{"formula": "orthorhombic SiGe9", "sg": "No. 44", "xc": "GFN1-xTB (tight binding)", "shear modulus (Hill average) [GPa]": 33.74, "Young's modulus (Hill average) [GPa]": 87.05}